DFT results

Crystal; Space group; System; Method; Substitutional energy [eV]
ScNiCu; I4mm; Mn substitutional on Cu (Mn_Cu), 1 in 9; PET-OMat-S (machine-learned potential); 0.72